Relaxed structures from a DFT study of an ordered monolayer of the aminosilane C14H16F17NSi (O-H* + R-SiMe2(NMe2) → O-SiMe2R* + HNMe2, R = 1H,1H,2H,2H-perfluorodecyl) on hydroxylated monoclinic HfO2(001), with 7.6 bridging OH per nm²; 2.53 molecules per nm², 2 per cell

They can include metastable forms, forms that only their symmetry keeps from distorting, and reference structures, such as a clean host or a free molecule. Many lattices were held, and may come from another functional. Learned potentials proposed many of the starting structures, and made any amorphous part.

A slab (24 C, 34 F, 30 H, 24 Hf, 54 O and 2 Si atoms), relaxed in rev-vdW-DF2 with the first 27 atoms held:
168
Lattice="-10.179 5.1842 0 -5.0895 -5.1842 0 0 0 48" pbc="T T F"
H -6.889 -3.223 1
H -11.978 1.961 1
H -6.889 1.961 1
O -6.349 -3.861 1.472
O -11.438 1.323 1.472
O -6.349 1.323 1.472
H -14.704 0.193 1.64
H -9.615 0.193 1.64
H -4.525 0.193 1.64
O -10.929 -1.299 1.774
O -5.84 -1.299 1.774
O -10.929 3.885 1.774
O -14.081 0.791 2.099
O -8.992 0.79 2.099
O -3.902 0.79 2.099
Hf -12.275 -0.218 2.691
Hf -7.185 -0.218 2.691
Hf -2.096 -0.218 2.691
Hf -5.11 -2.779 2.924
Hf -10.2 2.405 2.924
Hf -5.11 2.405 2.924
O -8.446 -1.747 3.217
O -3.356 -1.747 3.217
O -8.446 3.437 3.217
O -6.588 -3.959 4.028
O -11.677 1.225 4.028
O -6.588 1.225 4.028
O -11.234 -1.296 4.315
O -6.143 -1.294 4.31
O -11.231 3.887 4.311
O -4.28 -3.534 4.846
O -9.367 1.645 4.841
O -4.279 1.651 4.843
Hf -7.713 -2.412 5.202
Hf -2.624 -2.412 5.206
Hf -7.716 2.771 5.205
Hf -5.478 -4.972 5.659
Hf -10.574 0.217 5.662
Hf -5.479 0.217 5.659
O -8.879 -0.923 5.948
O -3.777 -0.907 5.935
O -8.872 4.265 5.946
O -7.048 -3.857 6.602
O -12.145 1.326 6.609
O -7.049 1.329 6.603
O -1.46 -1.352 6.879
O -11.643 -1.343 6.893
O -6.552 -1.347 6.875
O -9.822 0.896 7.544
O -4.74 -4.31 7.553
O -4.734 0.891 7.555
Hf -13.213 -0.24 7.835
Hf -8.118 -0.23 7.819
Hf -3.026 -0.235 7.822
Hf -5.892 -2.79 8.274
Hf -10.98 2.396 8.284
Hf -5.888 2.402 8.286
O -9.314 -1.67 8.636
O -4.19 -1.729 8.576
O -9.288 3.466 8.614
O -7.472 -3.894 9.179
O -12.55 1.27 9.194
O -7.468 1.283 9.181
O -7.001 -1.229 9.436
O -1.902 -1.222 9.444
O -12.088 -1.243 9.483
O -5.195 -3.409 10.281
O -10.279 1.765 10.298
O -5.21 1.804 10.281
Hf -3.407 -2.419 10.527
Hf -8.516 -2.391 10.56
Hf -8.5 2.754 10.56
Hf -11.518 0.198 10.829
Hf -6.419 0.211 10.78
Hf -1.373 0.237 10.809
O -4.541 -0.721 11.171
O -9.697 4.433 11.247
O -9.663 -0.751 11.382
H -14.148 -0.07 11.608
H -3.925 -0.014 11.557
H -9.009 -0.045 11.691
O -7.857 1.222 11.717
O -2.854 1.247 11.689
O -12.901 1.285 11.74
O -7.079 -1.42 11.984
O -2.161 -1.34 12.002
O -12.358 -1.345 12.061
H -11.8 3.215 12.513
H -5.16 -3.741 12.965
Si -6.617 -1.836 13.548
C -5.943 -3.58 13.733
H -4.212 -1.323 13.709
H -5.093 0.196 13.693
H -1.605 0.808 13.705
Si -7.417 3.765 13.739
H -9.733 2.863 13.878
H -9.757 4.648 13.894
H -10.687 0.266 13.953
H -7.143 1.345 14.007
C -5.113 -0.823 14.104
H -5.555 2.153 14.093
H -8.96 -2.02 14.295
C -9.216 3.765 14.25
H -12.249 0.979 14.42
C -6.61 2.22 14.399
H -8.322 -0.381 14.539
C -11.623 0.076 14.515
C -8.083 -1.45 14.632
H -5.413 -3.651 14.7
F -3.429 0.998 15.373
H -9.293 3.741 15.35
H -6.651 2.188 15.501
C -5.021 -0.742 15.637
H -7.916 -1.679 15.697
F -2.656 -1.054 15.73
F -9.346 1.211 15.837
C -11.264 -0.194 15.989
H -5.123 -1.731 16.117
H -10.653 -1.104 16.082
C -3.679 -0.178 16.055
H -5.81 -0.095 16.053
H -12.167 -0.34 16.61
C -10.471 0.937 16.608
F -11.214 2.096 16.652
F -6.558 -3.921 17.133
C -3.553 0.152 17.569
F -4.368 1.228 17.832
F -7.6 1.097 17.88
F -8.961 2.851 18.045
F -9.509 -0.64 18.125
C -2.104 0.487 18.069
C -9.939 0.661 18.052
F -1.412 -0.681 18.202
F -4.012 -0.92 18.287
C -8.738 1.574 18.481
F -10.971 0.822 18.939
F -4.778 -3.828 19.212
F -7.45 -2.614 19.21
C -7.154 -3.93 19.438
F -6.668 3.102 19.52
C -8.483 1.628 20.028
C -5.757 -4.014 20.15
F -6.179 1.056 20.248
F -3.008 0.723 20.265
C -7.032 2.112 20.39
F -8.66 0.381 20.551
F -9.393 2.477 20.588
F -5.342 -1.731 20.721
F -0.531 -0.074 20.694
C -5.561 -2.954 21.288
F -9.694 -2.055 21.308
F -13.472 1.484 21.506
C -6.896 2.669 21.847
F -12.523 -1.26 21.882
F -6.704 -2.894 22.034
C -4.363 -3.281 22.245
C -5.408 2.739 22.341
F -3.232 -1.161 22.363
F -7.598 1.865 22.699
F -5.024 1.499 22.756
F -4.736 -4.28 23.094
C -3.887 -2.07 23.114
F -10.382 -0.169 23.115
C -10.255 -1.45 23.522
F -4.944 -1.472 23.712
F -9 -1.628 23.991
F -3.045 -2.524 24.07
F -11.134 -1.686 24.524

A slab (24 C, 34 F, 30 H, 24 Hf, 54 O and 2 Si atoms), relaxed in rev-vdW-DF2 with the first 27 atoms held:
168
Lattice="-10.179 5.1842 0 -5.0895 -5.1842 0 0 0 48" pbc="T T F"
H -6.889 -3.223 1
H -11.978 1.961 1
H -6.889 1.961 1
O -6.349 -3.861 1.472
O -11.438 1.323 1.472
O -6.349 1.323 1.472
H -14.704 0.193 1.64
H -9.615 0.193 1.64
H -4.525 0.193 1.64
O -10.929 -1.299 1.774
O -5.84 -1.299 1.774
O -10.929 3.885 1.774
O -14.081 0.791 2.099
O -8.992 0.79 2.099
O -3.902 0.79 2.099
Hf -12.275 -0.218 2.691
Hf -7.185 -0.218 2.691
Hf -2.096 -0.218 2.691
Hf -5.11 -2.779 2.924
Hf -10.2 2.405 2.924
Hf -5.11 2.405 2.924
O -8.446 -1.747 3.217
O -3.356 -1.747 3.217
O -8.446 3.437 3.217
O -6.588 -3.959 4.028
O -11.677 1.225 4.028
O -6.588 1.225 4.028
O -11.232 -1.296 4.311
O -6.144 -1.295 4.314
O -11.231 3.887 4.308
O -4.28 -3.534 4.845
O -9.365 1.645 4.841
O -4.283 1.653 4.848
Hf -7.713 -2.414 5.206
Hf -2.627 -2.408 5.202
Hf -7.713 2.771 5.204
Hf -5.479 -4.972 5.657
Hf -10.569 0.215 5.657
Hf -5.478 0.213 5.664
O -3.778 -0.905 5.932
O -8.868 4.268 5.939
O -8.878 -0.923 5.951
O -7.048 -3.858 6.599
O -12.142 1.325 6.602
O -7.054 1.328 6.611
O -1.461 -1.352 6.872
O -11.639 -1.348 6.884
O -6.556 -1.348 6.888
O -4.738 -4.312 7.549
O -9.825 0.894 7.543
O -4.74 0.881 7.564
Hf -13.201 -0.225 7.82
Hf -8.125 -0.231 7.824
Hf -3.026 -0.242 7.832
Hf -5.893 -2.801 8.281
Hf -10.991 2.398 8.274
Hf -5.897 2.392 8.284
O -9.317 -1.679 8.638
O -4.183 -1.745 8.572
O -9.286 3.473 8.601
O -7.46 -3.915 9.172
O -12.539 1.271 9.182
O -7.479 1.277 9.202
O -1.892 -1.228 9.447
O -12.088 -1.237 9.456
O -7.002 -1.234 9.455
O -5.188 -3.4 10.292
O -10.273 1.777 10.276
O -5.244 1.793 10.29
Hf -3.367 -2.456 10.525
Hf -8.537 2.81 10.502
Hf -8.598 -2.304 10.611
Hf -11.438 0.147 10.83
Hf -6.38 0.166 10.769
Hf -1.404 0.276 10.811
O -4.509 -0.708 11.127
O -9.702 4.46 11.215
O -9.681 -0.769 11.36
H -3.909 0.02 11.512
H -14.14 -0.045 11.564
O -12.853 1.248 11.734
O -7.964 1.176 11.746
O -2.877 1.298 11.696
H -8.672 0.431 11.772
O -12.381 -1.424 12.016
O -7.023 -1.36 12.042
O -2.163 -1.336 11.996
H -11.783 3.24 12.513
H -5.116 -3.752 12.916
Si -6.533 -1.837 13.58
H -6.659 -4.377 13.652
C -5.888 -3.599 13.696
H -4.114 -1.371 13.684
H -4.97 0.16 13.724
Si -7.425 3.682 13.696
H -9.734 2.747 13.823
H -10.723 0.202 13.94
H -7.031 1.264 13.909
H -9.768 4.533 13.86
H -5.49 2.161 13.99
C -4.993 -0.866 14.119
C -9.224 3.647 14.209
C -6.543 2.157 14.315
H -8.867 -1.984 14.366
H -12.293 0.891 14.419
C -11.657 -0.008 14.496
H -5.351 -3.714 14.654
C -7.966 -1.458 14.712
H -8.177 -0.379 14.679
H -9.304 3.61 15.308
F -3.347 1.009 15.376
H -6.561 2.085 15.415
F -2.461 -1.018 15.59
C -4.84 -0.812 15.649
H -7.784 -1.743 15.76
F -9.427 1.149 15.834
H -10.671 -1.214 16.027
C -11.298 -0.313 15.963
C -3.501 -0.206 16.016
H -4.889 -1.812 16.111
H -5.629 -0.197 16.115
H -12.197 -0.495 16.579
C -10.523 0.808 16.618
F -11.293 1.943 16.733
F -6.371 -3.906 17.024
C -3.29 0.068 17.534
F -7.622 0.913 17.778
F -4.113 1.108 17.894
F -1.085 -0.721 17.966
C -1.822 0.426 17.953
C -9.95 0.474 18.036
F -9.531 -0.833 18.052
F -8.967 2.657 18.103
F -3.671 -1.046 18.233
C -8.727 1.359 18.459
F -4.435 -3.928 18.984
F -10.95 0.614 18.962
F -7.112 -2.747 19.23
C -6.791 -4.07 19.359
F -6.607 2.826 19.483
C -5.349 -4.181 19.971
F -6.091 0.727 20.026
C -8.397 1.326 19.993
F -2.581 0.523 20.215
C -6.923 1.775 20.299
F -10.259 4.913 20.428
F -8.563 0.055 20.458
F -9.265 2.153 20.645
F -4.874 -1.94 20.653
F -9.523 -2.465 21.112
C -5.081 -3.19 21.158
F -13.007 1.172 21.204
C -6.683 2.22 21.78
C -3.839 -3.595 22.026
F -6.182 -3.16 21.966
F -7.214 3.467 21.952
F -2.637 -1.517 22.174
C -5.163 2.255 22.169
F -4.756 0.988 22.465
F -7.324 1.35 22.615
F -14.374 0.563 22.849
C -3.273 -2.444 22.919
F -10.073 -0.716 23.098
C -9.92 -2.023 23.399
F -4.273 -1.849 23.61
F -8.634 -2.232 23.759
F -12.568 2.216 23.798
F -5.635 2.849 24.441

A slab (24 C, 34 F, 30 H, 24 Hf, 54 O and 2 Si atoms), relaxed in rev-vdW-DF2 with the first 27 atoms held:
168
Lattice="-10.179 5.1842 0 -5.0895 -5.1842 0 0 0 48" pbc="T T F"
H -6.889 -3.223 1
H -11.978 1.961 1
H -6.889 1.961 1
O -6.349 -3.861 1.472
O -11.438 1.323 1.472
O -6.349 1.323 1.472
H -14.704 0.193 1.64
H -9.615 0.193 1.64
H -4.525 0.193 1.64
O -10.929 -1.299 1.774
O -5.84 -1.299 1.774
O -10.929 3.885 1.774
O -14.081 0.791 2.099
O -8.992 0.79 2.099
O -3.902 0.79 2.099
Hf -12.275 -0.218 2.691
Hf -7.185 -0.218 2.691
Hf -2.096 -0.218 2.691
Hf -5.11 -2.779 2.924
Hf -10.2 2.405 2.924
Hf -5.11 2.405 2.924
O -8.446 -1.747 3.217
O -3.356 -1.747 3.217
O -8.446 3.437 3.217
O -6.588 -3.959 4.028
O -11.677 1.225 4.028
O -6.588 1.225 4.028
O -11.233 -1.294 4.314
O -6.142 -1.297 4.309
O -11.232 3.887 4.312
O -4.277 -3.54 4.842
O -9.369 1.65 4.843
O -4.28 1.651 4.845
Hf -7.715 -2.411 5.204
Hf -2.624 -2.414 5.204
Hf -7.715 2.772 5.204
Hf -5.481 -4.969 5.66
Hf -10.569 0.217 5.661
Hf -5.479 0.213 5.658
O -8.87 -0.909 5.937
O -3.782 -0.917 5.94
O -8.879 4.258 5.953
O -7.052 -3.858 6.603
O -12.14 1.327 6.604
O -7.051 1.328 6.605
O -6.551 -1.35 6.874
O -11.644 -1.347 6.887
O -1.462 -1.347 6.885
O -4.733 -4.294 7.545
O -9.822 0.893 7.555
O -4.742 0.875 7.551
Hf -13.208 -0.232 7.828
Hf -8.118 -0.235 7.824
Hf -3.033 -0.24 7.825
Hf -5.892 -2.788 8.276
Hf -10.975 2.403 8.286
Hf -5.897 2.389 8.28
O -9.287 -1.728 8.577
O -4.2 -1.718 8.607
O -9.31 3.512 8.646
O -7.461 -3.913 9.179
O -12.549 1.281 9.181
O -7.479 1.287 9.188
O -6.992 -1.223 9.438
O -12.093 -1.233 9.467
O -1.909 -1.24 9.46
O -5.195 -3.42 10.287
O -10.299 1.806 10.295
O -5.197 1.768 10.279
Hf -8.499 -2.423 10.519
Hf -3.414 -2.433 10.542
Hf -8.517 2.792 10.582
Hf -11.508 0.21 10.8
Hf -6.463 0.231 10.812
Hf -1.34 0.196 10.809
O -9.625 -0.723 11.173
O -4.615 -0.759 11.259
O -9.664 4.431 11.391
H -3.967 -0.071 11.593
H -9.013 -0.031 11.582
H -14.101 -0.035 11.689
O -12.971 1.214 11.708
O -7.928 1.255 11.708
O -2.74 1.266 11.712
O -7.248 -1.357 11.991
O -2.183 -1.368 12.006
O -12.145 -1.397 12.055
H -6.722 -1.97 12.534
H -5.184 1.324 12.967
H -4.525 -2.373 13.637
Si -11.583 -1.842 13.581
Si -2.213 -1.464 13.686
H -9.128 -1.406 13.8
H -9.977 0.149 13.84
H -6.723 0.8 13.768
C -5.926 1.555 13.756
H -10.421 2.231 13.797
H -11.96 1.324 13.862
H -5.553 -4.89 14.051
C -10.046 -0.904 14.142
H -4.51 -0.66 14.075
H -2.119 0.982 14.06
C -11.438 2.219 14.226
C -4.009 -1.623 14.264
H -8.848 3.726 14.257
C -1.507 0.125 14.376
H -5.361 1.48 14.703
C -7.891 3.72 14.803
H -10.044 -0.92 15.249
H -12.828 -0.43 15.166
F -6.526 -2.072 15.308
H -11.344 2.155 15.319
H -1.494 0.098 15.476
C -4.163 -2.02 15.743
H -8.33 1.763 15.665
H -3.946 -3.091 15.88
C -7.984 2.757 15.995
C -5.568 -1.736 16.255
H -3.478 -1.464 16.407
F -5.721 -0.38 16.493
H -7.012 2.607 16.497
F -10.037 3.879 16.457
F -8.088 -3.441 17.117
C -8.943 3.278 17.054
F -10.244 1.309 17.256
F -5.536 -3.793 17.461
C -5.946 -2.489 17.57
F -8.02 -1.285 17.644
F -13.425 -0.935 17.832
C -7.477 -2.507 17.915
C -9.498 2.188 18.011
F -8.443 1.498 18.534
F -5.261 -1.912 18.605
F -11.129 3.783 18.779
F -10.106 -2.612 18.928
F -12.401 1.482 18.862
F -4.219 0.515 19.207
C -10.389 2.713 19.197
C -7.779 -2.861 19.416
C -4.148 1.803 19.653
F -6.911 -3.833 19.824
C -11.379 1.637 19.759
F -10.709 0.454 19.887
F -7.587 -1.742 20.173
F -9.565 3.121 20.204
F -6.683 0.931 20.439
F -4.139 -3.587 20.772
F -2.181 -1.848 21.122
C -12 2.019 21.149
F -13.007 -0.139 21.22
C -4.594 1.84 21.16
F -10.054 -2.069 21.473
C -5.784 0.867 21.464
C -13.26 1.168 21.52
F -5.295 -0.403 21.556
F -3.54 1.483 21.951
F -11.053 1.833 22.116
F -7.268 2.318 22.68
F -10.344 4.863 22.728
C -6.566 1.17 22.782
F -5.813 -3.383 22.905
F -7.432 0.156 23.009
C -13.653 1.255 23.036
C -4.955 -4.333 23.333
F -3.3 -2.65 23.485
F -12.842 0.424 23.748
F -5.713 1.262 23.828
F -5.11 -4.48 24.668
